DFT results

We ran r2SCAN+rVV10 on the interface between Ca(111) and Ti2N(110) (anti-rutile structure) and found that its work of separation W_sep is 1.83 J/m^2, its W_adh (upper limit 2 × metal surface energy) is 1.12 J/m^2, its contact angle is 0 ° and its interfacial spacing d is 2.08 Å.
When Fm-3m ZrN(100) on Fm-3m Rb2PtCl6(100) is calculated with r2SCAN+rVV10 (remark: this method failed a lab check: work of separation), the work of separation W_sep is 0.504 J/m^2.